Relaxed structures from a DFT study of these cases:
- an O vacancy with added 2 H near the interface of SiO2 on the polar faces of GaN
- an O vacancy near the interface of SiO2 on the polar faces of GaN

They can include metastable forms and reference structures, such as a clean host or a free molecule. Learned potentials proposed many of the starting structures, and made any amorphous part.

A periodic cell (Ga79H8N75O72Si33, charge +2), relaxed in r2SCAN:
267
Lattice="11.4786 0 0 -0.4415 11.4701 0 0.483 -0.349 25.1699" pbc="T T T"
N 8.555 7.138 0.47
N 2.35 8.772 0.503
N 5.555 8.011 0.625
N 4.578 11.089 0.613
N 9.505 4.177 0.697
N 6.304 4.9 0.657
N 3.235 5.733 0.716
N 0.171 6.525 0.745
N 1.929 0.4 0.764
N 10.358 1.162 0.809
N 7.254 1.924 0.842
N 1.068 3.442 0.839
N 10.745 9.565 0.833
N 7.743 10.337 0.829
N 4.158 2.693 0.962
Ga 4.128 9.305 1.217
Ga 8.095 5.393 1.314
Ga 5.044 6.23 1.325
Ga 10.301 7.751 1.338
Ga 6.767 0.11 1.365
Ga 3.728 0.854 1.395
Ga 0.61 1.653 1.449
Ga 9.046 2.408 1.408
Ga 11.225 4.753 1.395
Ga 1.92 7.058 1.366
Ga 7.319 8.516 1.362
Ga 1.077 10.054 1.351
Ga 5.931 3.181 1.466
Ga 2.818 3.961 1.468
Ga 9.482 10.885 1.464
N 4.142 9.288 3.204
N 6.784 0.113 3.315
N 3.707 0.873 3.337
N 9.001 2.424 3.346
N 11.202 4.721 3.325
N 8.102 5.473 3.252
N 5.029 6.247 3.261
N 1.938 7.028 3.299
N 10.289 7.763 3.281
N 7.252 8.515 3.283
N 1.064 10.055 3.287
N 0.622 1.658 3.369
N 5.914 3.188 3.38
N 2.812 3.964 3.374
N 9.455 10.84 3.384
Ga 5.462 8.031 3.93
Ga 1.939 0.366 3.985
Ga 10.331 1.157 4.02
Ga 7.232 1.895 3.991
Ga 4.137 2.665 4.004
Ga 1.042 3.448 4.004
Ga 9.427 4.215 3.972
Ga 6.346 4.982 3.978
Ga 3.269 5.755 3.97
Ga 0.161 6.509 3.961
Ga 8.549 7.24 3.978
Ga 2.397 8.808 3.958
Ga 10.775 9.543 3.969
Ga 7.676 10.315 3.972
Ga 4.585 11.059 3.962
N 1.922 0.371 5.921
N 7.209 1.907 5.921
N 4.117 2.68 5.94
N 1.03 3.445 5.924
N 9.407 4.23 5.907
N 6.338 4.99 5.912
N 3.27 5.75 5.899
N 0.16 6.508 5.904
N 8.539 7.258 5.915
N 5.463 8.033 5.886
N 2.386 8.818 5.902
N 10.778 9.547 5.906
N 7.669 10.312 5.914
N 4.579 11.075 5.912
N 10.321 1.153 5.955
Ga 8.972 2.438 6.546
Ga 1.945 7.025 6.528
Ga 6.788 0.12 6.568
Ga 3.685 0.879 6.56
Ga 0.624 1.66 6.586
Ga 5.895 3.204 6.563
Ga 2.785 3.979 6.566
Ga 11.182 4.713 6.555
Ga 8.085 5.488 6.609
Ga 5.023 6.259 6.589
Ga 10.303 7.781 6.564
Ga 7.22 8.537 6.583
Ga 4.15 9.297 6.584
Ga 1.047 10.07 6.595
Ga 9.445 10.812 6.559
N 1.956 7.032 8.446
N 6.791 0.128 8.516
N 3.667 0.889 8.502
N 0.631 1.658 8.533
N 8.948 2.442 8.467
N 5.872 3.219 8.501
N 2.743 3.999 8.498
N 11.165 4.702 8.489
N 5.018 6.261 8.54
N 10.29 7.785 8.503
N 7.224 8.545 8.537
N 4.156 9.301 8.545
N 9.46 10.802 8.498
N 8.057 5.492 8.563
N 1.042 10.079 8.561
Ga 10.292 1.162 9.036
Ga 0.185 6.508 9.026
Ga 7.189 1.935 9.138
Ga 4.075 2.716 9.067
Ga 4.571 11.12 9.128
Ga 1.933 0.385 9.241
Ga 1.002 3.45 9.207
Ga 9.397 4.206 9.155
Ga 3.243 5.76 9.194
Ga 8.536 7.27 9.211
Ga 5.487 8.016 9.222
Ga 2.364 8.783 9.158
Ga 10.769 9.532 9.224
Ga 7.699 10.331 9.177
Ga 6.287 4.974 9.26
N 10.251 1.178 10.91
N 4.002 2.752 10.945
N 0.241 6.513 10.891
N 7.141 1.948 11.079
N 9.37 4.199 11.094
N 3.246 5.76 11.112
N 2.397 8.792 11.104
N 7.757 10.359 11.12
N 4.551 11.147 11.099
N 0.917 3.427 11.226
N 8.527 7.259 11.18
N 5.503 8.043 11.234
N 10.802 9.479 11.248
N 1.944 0.398 11.297
N 6.225 4.954 11.273
Ga 4.152 9.34 11.496
Ga 11.118 4.841 11.638
Ga 6.814 0.152 11.701
Ga 3.767 1.041 11.741
Ga 0.451 1.569 11.716
Ga 8.933 2.405 11.684
Ga 5.735 3.113 11.726
Ga 10.363 7.59 11.691
Ga 9.551 10.898 11.7
Ga 2.74 3.993 11.799
Ga 8.028 5.446 11.79
Ga 1.915 6.992 11.805
Ga 7.29 8.607 11.89
Ga 1.104 10.021 11.916
Ga 4.92 6.273 11.993
O 10.622 6.056 13.087
O 10.931 0.299 13.216
O 4.903 2.039 13.197
H 2.77 3.938 13.322
H 1.711 6.918 13.314
O 8.902 1.96 13.441
O 6.174 11.251 13.428
O 8.159 5.342 13.587
O 7.432 8.91 13.685
O 1.412 9.708 13.663
O 4.741 6.475 13.815
Si 9.789 0.904 14.274
Si 9.587 5.59 14.27
Si 7.055 10.32 14.398
Si 4.947 2.417 14.799
O 8.452 11.11 14.784
O 6.008 3.661 14.898
O 3.514 10.625 14.902
O 10.109 4.237 14.96
Si 2.319 9.508 14.96
O 3.041 8.066 15.074
Si 3.871 6.68 15.165
O 3.477 2.86 15.309
O 2.798 5.449 15.314
O 9.602 6.807 15.342
O 10.534 1.665 15.493
O 5.435 1.18 15.709
O 0.947 3.475 15.67
O 6.055 10.186 15.686
Si 10.857 3.193 15.933
Si 2.466 3.979 15.895
Si 4.711 11.062 15.912
O 7.313 5.856 16.083
Si 6.729 4.323 16.192
O 1.442 9.747 16.294
Si 8.469 6.955 16.471
O 4.72 6.753 16.597
O 7.869 3.308 16.714
O 8.123 8.535 16.657
O 10.361 10.015 16.82
O 5.588 4.418 17.353
Si 0.344 9.655 17.437
O 4.181 10.819 17.43
O 10.321 3.361 17.479
O 2.619 4.051 17.487
Si 8.9 9.711 17.466
O 7.927 10.986 17.681
Si 5.198 5.897 17.908
O 9.03 6.523 17.934
Si 8.791 3.214 18.049
O 0.298 8.14 18.065
O 0.763 10.72 18.614
O 8.533 1.831 18.833
O 6.513 6.394 18.789
Si 4.762 -0.066 18.918
Si 2.619 4.849 18.861
Si 7.878 0.367 18.98
O 1.312 5.804 19.044
O 3.964 5.764 18.962
O 9.299 9.273 18.994
O 6.282 0.409 19.146
O 3.821 1.241 19.13
O 8.329 4.362 19.115
Si 8.068 5.963 19.108
Si 0.833 7.315 19.34
O 2.182 8.103 19.815
O 2.622 3.668 19.956
O 3.882 10.182 19.953
Si 1.04 -0.182 20.126
Si 2.985 2.12 20.212
O 7.98 11.102 20.335
O 1.569 1.323 20.36
Si 9.278 10.152 20.358
O 8.575 6.574 20.535
O 11.19 7.276 20.544
O 10.54 11.143 20.568
Si 2.691 9.366 20.651
O 1.5 10.327 21.102
Si 9.741 7.441 21.252
O 3.924 2.253 21.524
O 9.296 8.978 21.466
H 3.513 7.651 21.878
O 3.109 8.502 22.099
O 5.323 0.188 22.41
Si 4.758 1.65 22.743
O 9.834 6.914 22.838
O 5.844 2.691 23.405
O 4.949 5.361 23.416
O 1.129 0.636 23.529
O 10.081 2.349 23.531
O 5.243 8.746 23.471
O 11.407 4.717 23.606
O 7.116 6.43 23.564
O 0.813 8.166 23.641
O 8.757 4.716 23.704
O 2.643 6.625 23.67
O 2.6 10.149 23.746
O 9.703 10.612 23.712
O 7.554 -0.314 23.841
H 2.724 4.152 23.766
Si 2.409 8.49 23.836
O 7.847 8.62 23.833
Ga 5.354 10.62 23.794
O 3.615 1.3 23.903
Ga 6.41 4.369 23.925
Si 8.744 6.395 23.912
Ga 10.881 0.778 24.017
Ga 0.627 6.36 23.978
Si 10.132 3.836 24.085
Si 3.539 5.324 24.134
Si 6.405 7.852 24.083
Si 2.491 0.154 24.173
Si 8.277 10.155 24.231
H 7.7 1.54 24.988
H 1.577 3.08 24.988
H 11.213 9.231 24.977
H 4.641 2.337 25.117

A periodic cell (Ga79H8N75O72Si33, charge +2), relaxed in r2SCAN:
267
Lattice="11.4786 0 0 -0.4415 11.4701 0 0.483 -0.349 25.1699" pbc="T T T"
N 2.321 8.843 0.371
N 8.496 7.096 0.47
N 3.28 5.77 0.615
N 5.538 8.045 0.634
N 4.577 11.122 0.569
N 9.417 4.151 0.715
N 6.263 4.877 0.688
N 0.151 6.462 0.691
N 1.89 0.474 0.798
N 1.032 3.471 0.812
N 10.721 9.544 0.791
N 7.738 10.322 0.827
N 10.311 1.163 0.851
N 7.207 1.91 0.863
N 4.121 2.718 0.93
Ga 10.291 7.713 1.249
Ga 4.1 9.336 1.164
Ga 5.045 6.253 1.327
Ga 1.889 7.089 1.264
Ga 1.041 10.095 1.295
Ga 6.756 0.094 1.375
Ga 3.705 0.88 1.363
Ga 2.785 4.005 1.399
Ga 11.166 4.734 1.389
Ga 8.053 5.387 1.352
Ga 7.309 8.511 1.381
Ga 0.559 1.702 1.475
Ga 8.988 2.388 1.452
Ga 5.886 3.163 1.503
Ga 9.471 10.872 1.481
N 1.919 7.042 3.214
N 10.268 7.759 3.22
N 4.116 9.302 3.163
N 1.039 10.065 3.243
N 6.765 0.109 3.317
N 3.688 0.885 3.312
N 2.786 3.986 3.32
N 11.163 4.717 3.316
N 8.072 5.473 3.273
N 5.011 6.257 3.252
N 7.232 8.517 3.291
N 0.591 1.675 3.385
N 8.966 2.421 3.377
N 5.883 3.189 3.4
N 9.436 10.836 3.392
Ga 3.239 5.77 3.934
Ga 0.141 6.516 3.913
Ga 5.434 8.047 3.917
Ga 2.372 8.817 3.914
Ga 10.761 9.532 3.942
Ga 4.556 11.067 3.949
Ga 1.917 0.372 3.961
Ga 10.307 1.156 4.032
Ga 7.199 1.89 4.01
Ga 4.095 2.678 3.992
Ga 1.023 3.466 3.991
Ga 9.399 4.214 3.986
Ga 6.316 4.988 3.989
Ga 8.54 7.245 3.969
Ga 7.657 10.315 3.98
N 1.905 0.375 5.9
N 7.184 1.909 5.931
N 4.089 2.689 5.927
N 1.015 3.455 5.91
N 9.386 4.233 5.914
N 6.314 4.996 5.916
N 3.247 5.759 5.867
N 0.144 6.515 5.865
N 8.524 7.264 5.905
N 5.441 8.043 5.872
N 2.366 8.823 5.864
N 10.762 9.547 5.883
N 7.65 10.317 5.917
N 4.558 11.081 5.899
N 10.3 1.154 5.961
Ga 8.95 2.439 6.549
Ga 11.166 4.723 6.54
Ga 1.925 7.034 6.502
Ga 10.29 7.784 6.549
Ga 6.765 0.12 6.572
Ga 3.663 0.886 6.551
Ga 0.609 1.666 6.573
Ga 5.868 3.209 6.562
Ga 2.765 3.991 6.556
Ga 8.066 5.497 6.606
Ga 4.996 6.269 6.578
Ga 7.202 8.54 6.576
Ga 4.126 9.304 6.57
Ga 1.03 10.073 6.574
Ga 9.431 10.809 6.555
N 1.941 7.039 8.422
N 6.774 0.13 8.518
N 3.654 0.895 8.493
N 0.618 1.663 8.518
N 8.931 2.446 8.466
N 5.854 3.222 8.497
N 2.729 4.006 8.487
N 11.152 4.708 8.472
N 5 6.268 8.528
N 10.276 7.791 8.489
N 7.208 8.55 8.529
N 4.139 9.308 8.531
N 1.028 10.085 8.542
N 9.447 10.802 8.493
N 8.042 5.5 8.557
Ga 10.28 1.166 9.026
Ga 0.173 6.514 9.01
Ga 7.172 1.94 9.139
Ga 4.058 2.721 9.067
Ga 9.384 4.213 9.143
Ga 2.348 8.789 9.145
Ga 4.554 11.125 9.129
Ga 1.919 0.391 9.233
Ga 0.987 3.454 9.197
Ga 3.225 5.767 9.182
Ga 8.523 7.278 9.207
Ga 5.471 8.023 9.214
Ga 10.76 9.536 9.217
Ga 7.685 10.334 9.177
Ga 6.271 4.979 9.251
N 10.24 1.182 10.898
N 3.992 2.757 10.945
N 0.233 6.518 10.872
N 7.13 1.953 11.08
N 9.362 4.206 11.079
N 3.233 5.765 11.1
N 2.383 8.797 11.088
N 7.747 10.364 11.12
N 4.541 11.15 11.104
N 0.907 3.429 11.214
N 8.516 7.269 11.176
N 5.493 8.051 11.225
N 10.798 9.485 11.247
N 1.935 0.405 11.28
N 6.218 4.957 11.259
Ga 4.137 9.341 11.493
Ga 11.111 4.844 11.621
Ga 6.806 0.158 11.708
Ga 3.755 1.046 11.744
Ga 0.439 1.57 11.717
Ga 8.926 2.413 11.674
Ga 5.725 3.118 11.731
Ga 10.356 7.592 11.682
Ga 9.545 10.905 11.691
Ga 2.726 3.999 11.796
Ga 8.02 5.452 11.779
Ga 1.903 6.999 11.792
Ga 7.278 8.616 11.898
Ga 1.103 10.033 11.916
Ga 4.914 6.272 11.97
O 10.626 6.059 13.065
O 10.957 0.33 13.196
O 4.891 2.05 13.206
H 2.748 3.948 13.32
H 1.693 6.942 13.301
O 6.634 -0.177 13.444
O 8.925 1.984 13.434
O 8.168 5.343 13.573
O 7.409 8.933 13.692
O 1.475 9.782 13.66
O 4.768 6.434 13.791
Si 9.815 0.928 14.263
Si 9.595 5.599 14.255
Si 7.069 10.353 14.411
Si 4.958 2.437 14.81
O 8.491 11.121 14.76
O 6.04 3.667 14.876
O 10.119 4.256 14.959
O 3.107 8.093 14.981
Si 2.372 9.532 14.958
O 3.553 10.659 14.96
Si 3.906 6.696 15.134
O 3.499 2.906 15.327
O 2.814 5.487 15.329
O 9.622 6.836 15.303
O 10.563 1.687 15.48
O 5.446 1.218 15.743
O 0.965 3.509 15.666
O 6.098 10.244 15.723
Si 10.877 3.215 15.93
Si 2.479 4.018 15.914
Si 4.742 11.1 15.975
O 7.356 5.865 16.061
Si 6.759 4.336 16.17
O 1.506 9.688 16.306
O 4.769 6.8 16.549
Si 8.509 6.968 16.454
O 7.886 3.315 16.71
O 8.176 8.547 16.672
O 10.453 9.959 16.861
O 5.605 4.453 17.314
O 10.339 3.375 17.473
O 2.603 4.088 17.509
Si 0.449 9.669 17.493
Si 8.986 9.691 17.498
O 4.225 10.85 17.495
O 8.046 10.992 17.706
Si 5.24 5.944 17.86
O 9.089 6.514 17.902
Si 8.809 3.227 18.045
O 0.467 8.215 18.239
O 0.852 10.84 18.57
O 6.56 6.433 18.726
O 8.561 1.85 18.84
Si 2.686 4.892 18.881
O 4.017 5.824 18.916
Si 4.855 -0.146 19.024
Si 7.974 0.359 19.006
O 9.364 9.248 19.03
O 8.342 4.381 19.104
O 1.387 5.827 19.139
Si 8.101 5.985 19.071
O 6.384 0.332 19.194
O 3.956 1.184 19.325
Si 0.935 7.336 19.51
O 2.812 3.706 19.969
O 4.009 10.074 20.015
Si 1.16 -0.122 20.105
O 2.238 8.057 20.142
Si 3.081 2.154 20.28
O 1.632 1.412 20.38
Si 9.389 10.147 20.382
O 8.117 11.132 20.363
O 8.559 6.616 20.497
O 11.193 7.223 20.606
O 10.671 11.117 20.575
Si 2.831 9.359 20.881
O 1.66 10.454 21.067
Si 9.736 7.42 21.265
O 9.367 8.98 21.506
O 4 2.374 21.647
O 5.351 0.115 22.333
O 3.174 8.831 22.403
H 4.518 4.12 22.541
Si 4.805 1.544 22.764
O 9.716 6.819 22.818
O 4.879 4.741 23.215
O 5.407 8.862 23.421
O 5.973 2.461 23.486
O 11.122 4.56 23.527
O 2.317 5.085 23.46
O 1.048 7.687 23.514
O 9.704 2.237 23.619
O 6.956 6.413 23.593
O 1.042 1.169 23.694
O 8.524 4.654 23.711
Si 2.241 8.728 23.732
H 4.071 6.981 23.756
O 1.663 10.239 23.815
O 9.814 10.562 23.769
Ga 5.485 10.663 23.762
O 7.248 11.131 23.781
O 3.64 1.134 23.876
Ga 0.749 5.935 23.907
Si 8.617 6.414 23.907
O 7.948 8.527 23.875
Ga 6.599 4.139 23.973
Si 3.687 5.597 24.043
Ga 10.78 0.822 24.057
Si 9.906 3.736 24.109
Si 6.418 7.892 24.105
Si 2.282 0.317 24.218
Si 8.361 10.097 24.231
H 11.143 9.294 24.944
H 7.685 1.53 25.009
H 1.497 3.075 24.96
H 4.666 2.36 25.088

A periodic cell (Ga79H8N75O72Si33, charge +2), relaxed in r2SCAN:
267
Lattice="11.4786 0 0 -0.4415 11.4701 0 0.483 -0.349 25.1699" pbc="T T T"
N 2.34 8.853 0.355
N 8.535 7.17 0.474
N 3.191 5.765 0.62
N 5.544 8.066 0.582
N 4.585 11.159 0.581
N 9.449 4.21 0.711
N 6.285 4.951 0.655
N 0.141 6.542 0.679
N 1.912 0.504 0.781
N 10.323 1.207 0.84
N 10.736 9.613 0.811
N 7.744 10.377 0.828
N 7.226 1.968 0.85
N 1.024 3.492 0.854
N 4.137 2.759 0.969
Ga 4.122 9.363 1.146
Ga 1.895 7.113 1.248
Ga 8.061 5.439 1.333
Ga 5.01 6.278 1.267
Ga 10.296 7.789 1.299
Ga 1.064 10.13 1.306
Ga 6.766 0.153 1.369
Ga 3.728 0.915 1.387
Ga 9.008 2.446 1.437
Ga 11.18 4.793 1.388
Ga 7.303 8.557 1.355
Ga 0.567 1.716 1.485
Ga 5.911 3.235 1.466
Ga 2.778 4.009 1.466
Ga 9.472 10.925 1.484
N 4.124 9.33 3.15
N 5.002 6.287 3.215
N 1.921 7.074 3.208
N 10.276 7.801 3.247
N 1.053 10.098 3.245
N 6.773 0.149 3.313
N 3.696 0.914 3.327
N 11.175 4.76 3.316
N 8.081 5.513 3.261
N 7.235 8.551 3.272
N 0.599 1.698 3.393
N 8.979 2.46 3.367
N 5.896 3.229 3.379
N 2.788 4.007 3.366
N 9.442 10.873 3.394
Ga 3.244 5.805 3.934
Ga 0.152 6.552 3.926
Ga 5.438 8.068 3.898
Ga 2.384 8.842 3.911
Ga 4.569 11.092 3.946
Ga 1.929 0.403 3.974
Ga 10.31 1.191 4.035
Ga 7.208 1.933 3.998
Ga 4.119 2.708 3.998
Ga 1.019 3.493 4.005
Ga 9.406 4.255 3.98
Ga 6.318 5.026 3.968
Ga 8.538 7.28 3.967
Ga 10.769 9.575 3.951
Ga 7.66 10.347 3.972
N 1.912 0.397 5.908
N 7.193 1.935 5.923
N 4.102 2.711 5.933
N 1.016 3.477 5.921
N 9.393 4.259 5.91
N 6.319 5.023 5.902
N 3.253 5.784 5.869
N 0.151 6.539 5.873
N 8.529 7.289 5.902
N 5.448 8.062 5.859
N 2.373 8.844 5.862
N 10.771 9.574 5.888
N 7.656 10.339 5.911
N 4.566 11.101 5.896
N 10.306 1.179 5.963
Ga 8.956 2.465 6.548
Ga 11.17 4.746 6.546
Ga 1.932 7.056 6.508
Ga 6.774 0.145 6.565
Ga 3.674 0.907 6.551
Ga 0.615 1.687 6.581
Ga 5.879 3.235 6.559
Ga 2.773 4.012 6.555
Ga 8.069 5.52 6.601
Ga 5.004 6.29 6.574
Ga 10.296 7.808 6.55
Ga 7.205 8.563 6.572
Ga 4.136 9.323 6.564
Ga 1.04 10.094 6.579
Ga 9.435 10.834 6.555
N 1.946 7.052 8.428
N 6.782 0.145 8.511
N 3.661 0.908 8.493
N 0.625 1.676 8.525
N 8.938 2.46 8.466
N 5.863 3.238 8.496
N 2.737 4.02 8.488
N 11.157 4.723 8.479
N 5.007 6.281 8.526
N 10.282 7.804 8.49
N 7.213 8.563 8.527
N 4.147 9.319 8.526
N 1.036 10.097 8.545
N 9.453 10.817 8.493
N 8.047 5.512 8.554
Ga 10.286 1.179 9.029
Ga 0.178 6.527 9.019
Ga 7.179 1.952 9.137
Ga 4.067 2.734 9.065
Ga 9.388 4.225 9.148
Ga 2.357 8.801 9.145
Ga 4.563 11.135 9.123
Ga 1.928 0.401 9.235
Ga 0.994 3.469 9.197
Ga 3.234 5.78 9.184
Ga 8.528 7.289 9.204
Ga 5.476 8.033 9.214
Ga 10.765 9.548 9.217
Ga 7.69 10.347 9.174
Ga 6.277 4.992 9.253
N 10.249 1.186 10.902
N 4 2.76 10.944
N 0.235 6.523 10.884
N 7.137 1.954 11.079
N 9.367 4.206 11.084
N 3.242 5.771 11.101
N 2.392 8.8 11.087
N 7.753 10.367 11.116
N 4.548 11.153 11.093
N 0.914 3.436 11.215
N 8.523 7.268 11.174
N 5.496 8.051 11.228
N 10.803 9.487 11.242
N 1.943 0.406 11.29
N 6.222 4.961 11.263
Ga 4.145 9.348 11.492
Ga 11.115 4.847 11.631
Ga 6.81 0.158 11.71
Ga 3.767 1.048 11.744
Ga 0.45 1.576 11.707
Ga 8.931 2.412 11.679
Ga 5.732 3.118 11.727
Ga 10.358 7.597 11.686
Ga 9.549 10.905 11.691
Ga 2.736 4.004 11.791
Ga 8.025 5.453 11.784
Ga 1.911 7.003 11.796
Ga 7.284 8.615 11.888
Ga 1.106 10.028 11.917
Ga 4.918 6.274 11.988
O 10.624 6.043 13.085
O 10.938 0.296 13.202
O 4.908 2.003 13.193
H 2.769 3.944 13.312
H 1.71 6.926 13.304
O 8.904 1.949 13.432
O 6.17 11.24 13.434
O 8.164 5.324 13.577
O 7.424 8.902 13.684
O 1.469 9.704 13.652
O 4.769 6.422 13.815
Si 9.793 0.893 14.264
Si 9.589 5.568 14.268
Si 7.056 10.312 14.404
Si 4.948 2.365 14.805
O 8.462 11.096 14.77
O 6.023 3.598 14.902
O 10.1 4.214 14.968
Si 2.348 9.464 14.965
O 3.531 10.588 14.965
O 3.082 8.026 15.05
Si 3.897 6.633 15.164
O 3.468 2.821 15.269
O 2.807 5.416 15.299
O 9.606 6.781 15.344
O 10.542 1.644 15.483
O 0.944 3.461 15.661
O 6.081 10.178 15.708
O 5.412 1.143 15.751
Si 10.857 3.169 15.936
Si 2.471 3.944 15.874
Si 4.722 11.02 15.98
O 7.338 5.787 16.088
Si 6.748 4.255 16.199
O 1.448 9.648 16.287
Si 8.481 6.896 16.485
O 4.736 6.687 16.603
O 7.883 3.237 16.724
O 8.126 8.472 16.689
O 10.395 9.906 16.864
O 5.611 4.354 17.357
O 10.328 3.308 17.486
O 2.654 3.993 17.458
Si 0.395 9.597 17.474
Si 8.93 9.626 17.504
O 4.224 10.726 17.502
O 7.979 10.917 17.721
Si 5.216 5.829 17.917
O 9.054 6.456 17.941
Si 8.799 3.148 18.063
O 0.407 8.12 18.181
O 0.82 10.725 18.582
Si 2.64 4.762 18.848
O 6.536 6.33 18.794
O 8.529 1.769 18.853
Si 4.803 -0.228 19.024
Si 7.917 0.287 19.024
O 1.332 5.713 19.034
O 3.989 5.667 18.968
O 9.316 9.176 19.032
O 8.345 4.301 19.129
Si 8.091 5.902 19.119
O 6.327 0.261 19.223
O 3.883 1.099 19.232
Si 0.924 7.227 19.417
O 2.611 3.551 19.907
O 2.287 7.897 19.987
O 3.933 10.02 20.063
Si 0.68 11.183 20.132
Si 3.035 2.037 20.247
Si 9.342 10.083 20.378
O 8.056 11.046 20.377
O 1.653 1.203 20.468
O 8.61 6.517 20.547
O 11.244 7.16 20.595
O 10.61 11.064 20.557
Si 2.778 9.17 20.839
O 1.515 10.15 21.065
Si 9.788 7.374 21.257
O 3.983 2.321 21.537
O 9.375 8.915 21.497
O 3.075 8.456 22.334
O 5.351 0.238 22.402
H 2.76 6.619 22.622
Si 4.817 1.704 22.746
O 9.874 6.861 22.866
O 2.434 5.946 23.268
O 5.929 2.7 23.421
O 4.984 5.308 23.374
O 5.355 8.889 23.416
O 7.104 6.506 23.526
O 9.848 2.33 23.579
O 11.31 4.623 23.593
O 0.855 8.049 23.638
O 1.091 1.087 23.651
O 8.652 4.742 23.714
Si 2.288 8.79 23.749
O 2.244 10.389 23.679
O 9.798 10.629 23.744
O 7.664 -0.251 23.811
O 7.933 8.643 23.844
Ga 5.464 10.716 23.774
O 3.668 1.375 23.91
H 3.062 3.675 23.935
Ga 6.503 4.392 23.899
Ga 0.55 6.266 23.904
Si 8.715 6.45 23.919
Ga 10.824 0.861 24.047
Si 6.438 7.938 24.047
Si 10.011 3.819 24.103
Si 3.593 5.032 24.068
Si 2.411 0.408 24.207
Si 8.348 10.186 24.233
H 7.699 1.593 24.996
H 1.505 3.088 25.004
H 11.155 9.309 24.959
H 4.621 2.396 25.125
